{"formula": "K₇Ba₅Cu₇O₁₂", "sg": "Cm", "case": "temperature: 450", "xc": "DFT-HSE06", "κL along the highest-κL direction (BTE, HSE06, 450 K) [W m⁻¹ K⁻¹]": 1.09, "orientation-averaged phonon thermal conductivity at 450 K excluding phonon-isotope scattering (BTE with the HSE06 hybrid functional) [W m⁻¹ K⁻¹]": 1.01, "proportion of heat-carrying phonon scattering due to 4-phonon interactions at 450 K (Peierls-Boltzmann equation, HSE06 hybrid functional) [%]": 16.1, "Λ50 at 450 K (phonon BTE, HSE06) [nm]": 32.3, "BTE-calculated a-axis lattice thermal conductivity κL at T = 450 K at the HSE06 level [W m⁻¹ K⁻¹]": 1.00, "lattice thermal conductivity κb at 450 K from HSE06 BTE calculations [W m⁻¹ K⁻¹]": 0.94}